PBEsol on HSE06 geometries predicts that Ag_Zr in monoclinic zirconia [P2_1/c] (charge -2, spin 1/2, about C1 symmetry, nucleus: Zr with 7 O at 1.97 to 2.28 Å, 3.84 Å from the atom with the most spin) (remark: hardly checked against measurements for such a metal; the isotropic part is numerically unsure by about 3 MHz; the isotropic part lacks core polarization) has an isotropic ⁹¹Zr hyperfine coupling a of -5.03 MHz.